InCuNi2 (P4/mmm, no. 123) by GGA-PBEsol (remark: without LO-TO splitting) => highest phonon wavenumber at q = 0 (without LO–TO splitting) 250 cm-1
PtCo4 (Immm, no. 71) by EAM (force field) (remark: without LO-TO splitting) => highest phonon wavenumber at q = 0 (without LO–TO splitting) 291 cm-1
VCsS2 (C2/c, no. 15) by SevenNet-l3i5 (machine-learned potential) (remark: without LO-TO splitting) => highest phonon wavenumber at q = 0 (without LO–TO splitting) 453 cm-1
Pd3Ru (Pm-3m, no. 221) by HISS+SOC (remark: without LO-TO splitting) => highest phonon wavenumber at q = 0 (without LO–TO splitting) 225 cm-1